Calculations on the reaction HfCl4 → HfCl3* + Cl* at a full inhibitor layer of FC6H4NH2 (bound by FC6H4NH2 + OH* → C6H5NF* + H2O; 3.3 per nm²), less one molecule per cell, on amorphous HfO₂ surface with an OH density of 6.7 nm⁻² (1.19 nm² periodic slab model) with rev-vdW-DF2//r2SCAN+rVV10 (remark: not checked against measurements; one patch of a glass that a learned potential made) yield an apparent activation energy relative to the separated reactants of -1.16 eV, a transition-state energy relative to the adsorbed state of 1.18 eV, an ETS(inhibited) − ETS(uninhibited), each at its best site of 0.61 eV and an energy of the adsorbed products relative to the separated reactants of -1.41 eV.
Calculations on the reaction [C2H4S2]H* + HfCl4 → [C2H4S2]HfCl3* + HCl at a full inhibitor layer of 1,2-ethanedithiol (bound by ethanedithiol → C2H5S2* + ½ H2; 6.1 per nm²), less one molecule per cell, on bare Cu(111) slab (1.48 nm² periodic slab model) with rev-vdW-DF2//r2SCAN+rVV10 (remark: not checked against measurements; from a constrained structure, not a true saddle; the products lie above the transition state; the reference layer relaxed to a lower form) yield an apparent activation energy relative to the separated reactants of -0.19 eV.
With optB88-vdW//r2SCAN+rVV10, we obtain for the reaction Ru(dmpd)* + H2 → RuH(dmpd)* + H* (with that H on an atom that held the fragment) on hydroxylated monoclinic ZrO2(-111), with 4.5 bridging OH per nm², carrying the product of O-H* + Ru(dmpd)2 → O-Ru(dmpd)* + Hdmpd (1.33 nm² periodic slab model) (remark: not checked against measurements; the precursor's own reaction is doubtful) an apparent activation energy relative to the separated reactants of 0.49 eV and an energy of the adsorbed products relative to the separated reactants of -0.19 eV.
Calculations on the reaction O-H* + Ti(NMe2)4 → O-Ti(NMe2)3* + HNMe2 (Ti(NMe2)4 = tetrakis(dimethylamido)titanium) on amorphous RuO₂ film on Ru(0001) bearing 3.8 OH/nm² (model of the native oxide on Ru) (1.57 nm² periodic slab model) with r2SCAN+rVV10 (remark: this method missed its lab check on barriers; a structure isn't fully relaxed; one patch of a glass that a learned potential made) yield an apparent activation energy relative to the separated reactants of -2.97 eV.
With r2SCAN+rVV10, we obtain for the reaction [C6H5N]H* + Ta(NtBu)(NMe2)3 → [C6H5N]Ta(NtBu)(NMe2)2* + HNMe2 (Ta(NtBu)(NMe2)3 = (tert-butylimido)tris(dimethylamido)tantalum) at a full inhibitor layer of aniline (bound by aniline → C6H6N* + ½ H2; 2.7 per nm²), less one molecule per cell, on bare W(110) slab (1.48 nm² periodic slab model) (remark: not checked against measurements; from a constrained structure, not a true saddle) an apparent activation energy relative to the separated reactants of -0.43 eV.
With optB88-vdW//r2SCAN+rVV10, we obtain for the reaction [C12H28NSi]* + HfCl4 → Cl* + [C12H28NSi]HfCl3* at a full inhibitor layer of (dimethylamino)dimethyl(octyl)silane (bound by SiMe2(nOct)(NMe2) → SiC12H28N* + ½ H2; 1.9 per nm²), less one molecule per cell, on bare Ru(0001) (1.57 nm² cell) (remark: not checked against measurements; from a constrained structure, not a true saddle; the reference layer relaxed to a lower form) an apparent activation energy relative to the separated reactants of 0.55 eV and a transition-state energy relative to the adsorbed state of 1.16 eV.
With r2SCAN+rVV10, we obtain for the reaction N-H* + Hf(NMe2)4 → N-Hf(NMe2)3* + HNMe2 (Hf(NMe2)4 = tetrakis(dimethylamido)hafnium) at a full inhibitor layer of pinacolborane (bound by HBpin + H* → BC6H12O2* + H2; 1.7 per nm²) on a-Si₃N₄ slab terminated by NH₂ (4.3 nm⁻²) and NH (4.3 nm⁻²) (1.16 nm² periodic slab model) (remark: not checked against measurements; its edge-sharing tetrahedra may be unusually reactive; one patch of a glass that a learned potential made; the slab has a lower form) an apparent activation energy relative to the separated reactants of 0.44 eV, a transition-state energy relative to the adsorbed state of 1.30 eV, an ETS(inhibited) − ETS(uninhibited), each at its best site of 1.35 eV, an energy of the adsorbed products relative to the separated reactants of 0.38 eV and an overall reaction energy, separated reactants to separated products of 0.94 eV.
With optB88-vdW//r2SCAN+rVV10, we obtain for the reaction F* + MoOCl4 → Cl* + MoOFCl3 on TiN(111):F (one F in each N site of the next layer to grow) (0.93 nm² periodic slab model) (remark: r2SCAN+rVV10 missed its lab check on barriers; a lower path may exist; a structure isn't fully relaxed; its electronic state is in doubt; other bonds change too; the path was followed in a higher electronic state; the saddle may be that of another motion) an apparent activation energy relative to the separated reactants of -0.53 eV and a maximum barrier from a local minimum on the reaction path of 0.35 eV.
Calculations on the reaction butanal → butanal* (bound by its C and its O, with one of the surface's OH pulled off it and onto the C in the product's settled form) on amorphous Al₂O₃ surface with an OH density of 7.2 nm⁻² (1.11 nm² periodic slab model) with ωB97M-V//r2SCAN+rVV10 (remark: r2SCAN+rVV10 missed its lab check on barriers; one patch of a glass that a learned potential made; the slab has a lower form) yield an apparent activation energy relative to the separated reactants of 0.38 eV.
With HSE06-D3(BJ)//r2SCAN+rVV10, we obtain for the reaction MoO2Br* + H2 → MoHOBr(OH)* on a-MoO₃ (4.1 OH nm⁻²), modelling the native oxide of molybdenum, bearing the surface product of O-H* + MoO₂Br₂ → O-MoO₂Br* + HBr (1.46 nm² periodic slab model) (remark: not checked against measurements; from a constrained structure, not a true saddle; one patch of a glass that a learned potential made; the precursor's own reaction is doubtful; the reference surface relaxed to a lower form) an apparent activation energy relative to the separated reactants of 1.78 eV.
Calculations on the reaction [C4H9O3P]H* + HfCl4 → [C4H9O3P]HfCl3* + HCl at a full inhibitor layer of butylphosphonic acid (bound by BuPO3H2 + OH* → PC4H10O3* + H2O; 1.4 per nm²) on amorphous WO3 with 4.1 OH per nm² (a model of tungsten's native oxide) (1.46 nm² cell) with HSE06-D3(BJ)//r2SCAN+rVV10 (remark: not checked against measurements; an unconfirmed saddle; one patch of a glass that a learned potential made) yield an apparent activation energy relative to the separated reactants of -0.76 eV and a transition-state energy relative to the adsorbed state of 0.52 eV.
With r2SCAN+rVV10, we obtain for the reaction Ru(tmm)(CO)3 → C7H5O3Ru* + H* (by C-H scission; Ru(tmm)(CO)3 = tricarbonyl(trimethylenemethane)ruthenium) at a full inhibitor layer of butanal (bound by butanal → C4H7O* + ½ H2; 6.1 per nm²) on bare Co(0001) slab (1.47 nm² periodic slab model) (remark: not checked against measurements; a structure isn't fully relaxed; from a constrained structure, not a true saddle; the inhibitors move aside, over an unknown barrier) an apparent activation energy relative to the separated reactants of 4.89 eV, a transition-state energy relative to the adsorbed state of 5.25 eV and an ETS(inhibited) − ETS(uninhibited), each at its best site of 7.27 eV.
With r2SCAN+rVV10, we obtain for the reaction Mo(MeCp)(CO)2(NO) → Mo(MeCp)(CO)(NO)* + CO (Mo(MeCp)(CO)2(NO) = dicarbonyl(methylcyclopentadienyl)(nitrosyl)molybdenum) at a full inhibitor layer of bis(dimethylamino)dimethylsilane (bound by SiMe2(NMe2)2 + H* → SiC4H12N* + C2H7N; 2.1 per nm²) on amorphous SiO₂ surface with an OH density of 4.1 nm⁻² (1.45 nm² periodic slab model) (remark: not checked against measurements; an unconfirmed saddle; one patch of a glass that a learned potential made; the slab has a lower form) an apparent activation energy relative to the separated reactants of 1.40 eV, a transition-state energy relative to the adsorbed state of 2.16 eV and an ETS(inhibited) − ETS(uninhibited), each at its best site of 0.60 eV.
Calculations on the reaction O-H* + HfCl4 → O-HfCl3* + HCl at a full inhibitor layer of 3-hexyne (bound by hexyne + H* → C6H11*; 2.8 per nm²), less one molecule per cell, on w-CoO(0001) with a bridging OH density of 5.7 × 10¹⁴ cm⁻² (Co native oxide model) (1.40 nm² periodic slab model) with optB88-vdW//r2SCAN+rVV10 (remark: not checked against measurements; from a constrained structure, not a true saddle; the products lie above the transition state; this method nearly closes the oxide's gap) yield an apparent activation energy relative to the separated reactants of -1.96 eV and an ETS(inhibited) − ETS(uninhibited), each at its best site of 0.30 eV.
With r2SCAN+rVV10, we obtain for the reaction [C6H6N]* + Ru(EtCp)2 → EtCp* + [C6H6N]Ru(EtCp) (Ru(EtCp)2 = bis(ethylcyclopentadienyl)ruthenium) at a full inhibitor layer of aniline (bound by aniline + OH* → C6H6N* + H2O; 4.9 per nm²) on hydroxyl-covered wurtzite ZnO(0001) (bridging OH coverage 5.6 nm⁻²) (1.44 nm² periodic slab model) (remark: not checked against measurements; a surface atom is drawn up, over an unknown barrier; from a constrained structure, not a true saddle; the polar slab has an unscreened field) an apparent activation energy relative to the separated reactants of 5.12 eV and a transition-state energy relative to the adsorbed state of 5.90 eV.
With rev-vdW-DF2//r2SCAN+rVV10, we obtain for the reaction Ru(EtCp)2 → Ru(EtCp)* + EtCp* (Ru(EtCp)2 = bis(ethylcyclopentadienyl)ruthenium) at a full inhibitor layer of (dimethylamino)trimethylsilane (bound by SiMe3(NMe2) → SiC5H14N* + ½ H2; 2.0 per nm²), less one molecule per cell, on bare Rh(111) slab (0.99 nm² periodic slab model) (remark: not checked against measurements; from a constrained structure, not a true saddle; its electronic state is in doubt; r2SCAN+rVV10's magnetism here may be an artefact) an apparent activation energy relative to the separated reactants of 0.22 eV and an ETS(inhibited) − ETS(uninhibited), each at its best site of 2.31 eV.
With rev-vdW-DF2//r2SCAN+rVV10, we obtain for the reaction MoCl5 → MoCl4* + Cl* at a full inhibitor layer of 3-hexyne (bound by hexyne → C6H9* + ½ H2; 3.2 per nm²) on uncovered cubic TaN(100) in a distorted form (1.54 nm² periodic slab model) (remark: not checked against measurements; from a constrained structure, not a true saddle; its electronic state is in doubt; the ideal slab's distortion is peculiar to this cell; the inhibitors move aside, over an unknown barrier; the top may be a constrained point on the way into the layer) an apparent activation energy relative to the separated reactants of 0.69 eV and an ETS(inhibited) − ETS(uninhibited), each at its best site of 7.27 eV.
Calculations on the reaction [C5H4N]* + MoCl5 → Cl* + [C5H4N]MoCl4* at a full inhibitor layer of pyridine (bound by pyridine → C5H4N* + ½ H2; 4.2 per nm²) on bare Pt(111) (1.67 nm² cell) with optB88-vdW//r2SCAN+rVV10 (remark: not checked against measurements; from a constrained structure, not a true saddle) yield an apparent activation energy relative to the separated reactants of -0.38 eV.